Computed values

Crystal	Symmetry	Functional	Remark	Heat of formation [eV/atom]
Zn6SeTe5	Pmm2, no. 25	GGA-PBEsol	-	-0.44
Ni2SnO4	Fd-3m, no. 227	GGA-PBEsol	not the ground state	-1.02
Al4RhNi	I422, no. 97	AM05	doubtful: it includes the strain energy of another functional's geometry	-0.51
InGa2BN4	R3m	DFT-LDA	-	-0.46
WVSiGe3	Amm2, no. 38	PET-OMat-S (machine-learned potential)	-	-0.09
LiYS2	P4/mmm, no. 123	GGA-PBEsol	-	-1.85
Sn2HfO4	P42/mbc	N12	doubtful: it includes the strain energy of another functional's geometry	-2.24
ZnAlGaSe4	I-4, no. 82	r²SCAN	doubtful: it includes the strain energy of another functional's geometry	-0.88
GaSnSe3	P-31m, no. 162	r2SCAN+D3(BJ)	-	-0.37
LaPtIrGe2	I-4m2, no. 119	N12	-	-0.87
LuScTa2O8	I-4m2, no. 119	DFT-LDA	-	-3.37
MgAu5As	P4/mmm	DFT-LDA	doubtful: it includes the strain energy of another functional's geometry	-0.14
TiAuAl	P-6m2	RPA@r2SCAN	-	-0.47
Cd2PtAg	P4/mmm, no. 123	HSE	-	-0.28
PdCoO2 delafossite	-	r²SCAN	-	-1.08
Hf2TiRh3	P4/mmm, no. 123	DFT-LDA	-	-0.81
Cs3Na3H4F2	Amm2, no. 38	DFT-LDA	-	-1.15
K2SnTeO6	R3, no. 146	r²SCAN	-	-1.67
ScAgAl	Amm2	HSE	doubtful: the cell's symmetry or starting geometry may have kept it from a lower structure	-0.41
HfZrTiTe6	P312, no. 149	r2SCAN+D3(BJ)	-	-0.95
NiIn2	I4/mcm	r²SCAN	-	-0.14
MgYAu2Ga2	P-3m1	r2SCAN+rVV10	-	-0.68
NaLi2I3Br6	C2/m	HSE	-	-0.92
YZrNb2Ge2	P4mm, no. 99	HSE	-	-0.76
Ru2Ni2GeSi	P4mm, no. 99	PET-OMat-S (machine-learned potential)	-	-0.24
KRbBi2S4	C2, no. 5	r²SCAN	-	-0.90
PtMo2S3Se3	P3m1	SCAN+rVV10	-	-0.50
Zr3Sb2O3	Cmcm, no. 63	GGA-PBEsol	-	-1.76
W3TiCN3	P4mm, no. 99	r²SCAN	-	-0.43
CaAl2Te4	I422, no. 97	BEEF-vdW	-	-0.77
MgCd2BiClI2	Pm	MACE-MPA-0 (machine-learned potential)	-	-0.72
Ti2GaAl	Fm-3m, no. 225	r²SCAN	-	-0.32